First-principles data

Crystal  Case  Functional  Remark  Result
SrTiO₃ perovskite  (110) film at +1% biaxial strain, space group Cc, pseudocubic axes a ≤ b, single domain at 0 K and fixed strain  LDA  the same calculation in r2SCAN+rVV10 missed its lab check; the cell is polar, so this may be a frozen ferroelectric's response; omits the quantum motion that keeps real SrTiO3 non-polar  orientationally averaged static dielectric constant 510; zero-frequency dielectric constant for E ⊥ film plane 417; static dielectric constant ε0 in the a direction 600; static relative permittivity along the b axis 600; εc(0) 331
monoclinic (P21/c) Hf0.5Zr0.5O2 with Al on 12.5% of the cation sites and Ta on 12.5% of the cation sites  stress-free, one quasi-random Hf12Zr12Al4Ta4O64 cell  r²SCAN+rVV10  -  εr^S (static, mean) 19.4; smallest principal component of the clamped static dielectric tensor 16.2; intermediate principal value of the clamped static dielectric tensor 20.2; highest principal static k value at fixed strain 21.8
tetragonal (P42/nmc) ZrO2 with Ti on 12.5% of the cation sites  clamped to the polar phase's (001) plane at +2% biaxial strain, in its own lowest orientation, one quasi-random Zr28Ti4O64 cell  LDA  the same calculation in r2SCAN+rVV10 missed its lab check; the tetragonal cell is distorted, and is tetragonal only on average  εr^S (static, mean) 37.3; out-of-plane static permittivity at fixed strain, fourfold axis in plane 43.9; smallest principal component of the clamped static dielectric tensor 20.5; intermediate principal value of the clamped static dielectric tensor 41.4; highest principal static k value at fixed strain 49.9
Mg-substituted polar orthorhombic ZrO₂ with Mg on 3.12% of cation sites and 1.56% of the O sites vacant to compensate it  (111) film at -2% biaxial strain, one quasi-random Zr31MgO63 cell  r²SCAN+rVV10  not checked against measurements  εr^S (static, mean) 24.0; ε⊥ (static, normal to the film plane, fixed strain) 25.5; mean high-frequency relative permittivity 4.98; κ along the long axis a (static, fixed strain) 20.1; clamped static relative permittivity along b 24.5; clamped static relative permittivity along the polar axis c 27.4